First-principles data

Within DFT-PBEsol, a neutral Ge vacancy (next to 1 Si and 3 Sn) in SnSi2Ge3 in P3m1 (24-atom cell, from the pure elements) is found to have a ΔEf of 1.3 eV. The neutral point defect v(W) in intermetallic TiW in Pm-3m, cubic (32-atom supercell) was studied in LAK, where its average DOS within approximately ±0.4 eV of the Fermi level equals 1.363 states/eV per atom.